DFT results

DFT-r2SCAN predicts that Zn$_{2}$GeSe$_{4}$ [I$\bar{4}$2m, #121] has a maximum thickness-extensional electromechanical coupling k_t² of 0.051 %, a maximum longitudinal piezoelectric strain coefficient of 1.0 pC/N, a maximum longitudinal piezoelectric stress coefficient of 0.06 C m⁻², a highest e$_{31}$,f of a substrate-clamped film of 0.10 C m⁻², a maximum piezoelectric voltage constant g$_{33}$ of 12.3 mV m/N and a maximum energy harvesting figure of merit e$_{31}$,f²/ε of 0.1 GPa.

DFT-r2SCAN gives Mg$_{3}$Si$_{9}$B$_{36}$C [R3m, #160] a maximum thickness-extensional electromechanical coupling k_t² of 1.5 %, a maximum longitudinal piezoelectric strain coefficient of 3.1 pC/N, a maximum longitudinal piezoelectric stress coefficient of 1.05 C m⁻², a highest e$_{31}$,f of a substrate-clamped film of 0.12 C m⁻², a maximum piezoelectric voltage constant g$_{33}$ of 14.2 mV m/N and a maximum energy harvesting figure of merit e$_{31}$,f²/ε of 0.1 GPa.